| Compound | Space group | System | Method | Remark | Result | expt. |
|---|---|---|---|---|---|---|
| Sc2Ir3RuAs4 | C222 | - | DFT-PBEsol | - | density of states within about 0.4 eV of the Fermi energy 0.520 states/eV per atom | - |
| La2NiGa6 | Fm-3m | (1 1 1) face, 5.1 Å thick layer | SevenNet-0 (machine-learned potential) | - | specific surface energy 0.84 J/m² | - |
| K2MgSnTe4 | I-42m | neutral V(K), simulation box of 32 atoms | DFT-HSE06 | - | calculated widest band gap in the vicinity of the Fermi level 1.484 eV; largest on-site spin moment 0.055 Bohr magnetons | - |
| BaAgSb | - | (100) film, about 7 Å thick (on the ordered crystal's own axes) | DFT-HSE06 | - | work function Φ 3.34 eV | - |
| CdI2-type PdTe2 | - | Cl(Te), 1 of 36 replaced | optB88-vdW | - | density of states within about 0.4 eV of the Fermi energy 0.492 states/eV per atom | - |
| GeSi2O6 | C2/c | (0 0 1) face, 9.0 Å thick layer | vdW-DF3-opt1 | - | calculated bandgap 2.40 eV | - |
| LaTiMnB2 | F222 | - | DFT (LDA) | - | net magnetic moment μ 0.18 μ_B/atom | - |
| TiMo5PtAl | Pmm2 | neutral V(Pt), simulation box of 32 atoms | OFR2 | - | density of states within about 0.4 eV of the Fermi energy 0.942 states/eV per atom | - |
| SbAs3Se6 | Pmc21 | - | DFT (LDA) | doubtful: it includes the strain energy of another functional's geometry | enthalpy of formation -0.11 eV/atom | - |
| Rh2CuAl | Fm-3m | (1 1 0) face, 10.4 Å thick layer | DFT-r2SCAN | - | calculated bandgap 0.00 eV | - |
| PdPtSe4 | P21/c | - | DFT-r2SCAN | doubtful: the cell and its end members may not have kept one structure | formation energy referenced to the Pbca phases of PdSe2 and PtSe2 7.970 meV per atom | - |
| CaO | P63/mmc | (0001) face, 9.5 Å thick layer | DFT-HSE06 | - | electron affinity χ 1.00 eV | CaO (Fm-3m): electron affinity 1 eV |